Formula  Space group  Case  Theory  Remark  Result
TiC  Fm-3m  S trapped at a vacancy of Ti, S next to 5 Ti and 6 C, host C displaced off the lattice sites  RPBE on rescaled r2SCAN geometries  not checked against measurements; the lowest interstitial has a host atom off its site, which may take a high barrier to reach; in the undisturbed crystal it would dissolve less, bind to vacancies much more strongly and perhaps move faster; the lone vacancy reconstructs, with host C displaced off the lattice sites  binding energy of interstitial S to the vacancy (positive if they attract, without zero-point energy) 3.14 eV; binding energy of interstitial S to the vacancy (positive if they attract, with zero-point energy from r2SCAN) 3.14 eV
AlN$_2$Ti  I4$_1$/amd  bound S–vacancy pair, with the vacancy on the N site,, S next to 3 Al and 3 Ti and 2 N  RPBE on rescaled r2SCAN geometries  not checked against measurements; the small cell strains the interstitial, raising its energy  binding energy of interstitial S to the vacancy (positive if they attract, without zero-point energy) 5.67 eV; binding energy of interstitial S to the vacancy (positive if they attract, with zero-point energy from r2SCAN) 5.67 eV
SiTi  Pnma  bound S–vacancy pair, with the vacancy on the Si site,, S next to 7 Ti and 2 Si  RPBE on rescaled r2SCAN geometries  not checked against measurements  binding energy of interstitial S to the vacancy (positive if they attract, without zero-point energy) 4.90 eV; binding energy of interstitial S to the vacancy (positive if they attract, with zero-point energy from r2SCAN) 4.92 eV
AuAl2  Fm-3m  S trapped at a vacancy of Au, S next to 8 Al  r2SCAN meta-GGA  not checked against measurements; the lowest interstitial has a host atom off its site, which may take a high barrier to reach; in the undisturbed crystal it would dissolve less, bind to vacancies more strongly and perhaps move faster  binding energy of interstitial S to the vacancy (positive if they attract, without zero-point energy) 3.40 eV; binding energy of interstitial S to the vacancy (positive if they attract, with zero-point energy) 3.42 eV